{"formula": "CaPt2", "sg": "P63/mmc, No. 194", "case": "dilute Cu dopant", "xc": "r2SCAN meta-GGA", "remark": "it replaces Pt", "dissolution enthalpy under solute-saturated conditions [eV]": 0.19, "volume change ΔV [Å³ per solute atom]": -3.0}